Computed values

1. reaction Mo(PhEt)2* → Mo(PhEt)* + PhEt* on Mo(110), PhEt: ethylbenzene: harmonic transition-state theory on r2SCAN+rVV10//rev-vdW-DF2 (remark: the same calculation in rev-vdW-DF2 missed its lab check on barriers; an adsorbate's ring lies on the surface, and has nearly left its metal; the path may rise further; only an estimate, as no saddle converged) log10 kb (s⁻¹ per site, unit coverages) at 300 °C -28.1
2. surface reaction SiH2I2_ad → SiHI2_ad + H_ad on Si-terminated WSi2(112) (tetragonal phase) in the presence of 5.6 coadsorbed I per nm², lateral cell area: 1.24 nm²: harmonic transition-state theory on optB88-vdW//rev-vdW-DF2 (remark: the same calculation in rev-vdW-DF2 missed its lab check on clean surfaces' barriers; the surface itself rearranges; the layer rearranges into a higher form than its reference, and a lower one may exist; the layer has a lower arrangement that the search missed; the barrier may be too high, as the path starts above the reactants' lowest state; may include a further rebuilding of the surface; a lower path, on which other bonds change too, may exist) log10 kb (s⁻¹ per site, unit coverages) at 300 °C -4.5
3. reaction Ir(cod)(Cp)* + O* → Ir(cyclo[CCHCHCHCH])(cod)* + OH* on Ir(100), cod: 1,5-cyclooctadiene: harmonic transition-state theory on r2SCAN+rVV10//rev-vdW-DF2 (remark: the same calculation in rev-vdW-DF2 missed its lab check on barriers; an adsorbate's ring lies on the surface, and has nearly left its metal) log10 kb (s⁻¹ per site, unit coverages) at 300 °C -24.5
4. the reaction CH3CH2OH* → CH3CHOH* + H* on Rh(111) precovered with 3.0 PF3 per nm², 1.01 nm² cell: harmonic transition-state theory on RPBE//rev-vdW-DF2 log10 kb (s⁻¹ per site, unit coverages) at 300 °C 7.5